ottemannite (Sn2S3) (Pnma), +1.5% uniaxial strain along [010], other dimensions held by DFT-r2SCAN → lowest optical phonon at the zone centre (negative if imaginary) 26.09 cm⁻¹
Na2HfTeO6 (R-3, No. 148) by DFT-PBEsol → lowest optical phonon at the zone centre (negative if imaginary) 79.88 cm⁻¹, mean electronic relative permittivity 4.076, long-wavelength refractive index (mean over directions) 2.019, birefringence (extraordinary less ordinary index) 0.009
Mg4LaZn3 (P4/mmm, No. 123) by PET-MAD-S 1.6 (machine-learned potential) → lowest optical phonon at the zone centre (negative if imaginary) 69.18 cm⁻¹
Nb2V2GeSi (P4mm, No. 99) by MACE-MPA-0 (machine-learned potential) → lowest optical phonon at the zone centre (negative if imaginary) 94.97 cm⁻¹
AlGa3N2As2 (P3m1, No. 156) by DFT-HSE06 → lowest optical phonon at the zone centre (negative if imaginary) 53.76 cm⁻¹
CaLa2Li3 (P4/mmm, No. 123) by DFT-r2SCAN → lowest optical phonon at the zone centre (negative if imaginary) 48.27 cm⁻¹
NbRuSi (P-6m2, No. 187), +3% equibiaxial strain in (10-10), other strain components zero by PET-OMat-S (machine-learned potential) → lowest optical phonon at the zone centre (negative if imaginary) 100.7 cm⁻¹
MgCdGe2P4 (I-4, No. 82) by DFT-PBEsol → lowest optical phonon at the zone centre (negative if imaginary) 74.31 cm⁻¹, mean electronic relative permittivity 11.12, long-wavelength refractive index (mean over directions) 3.335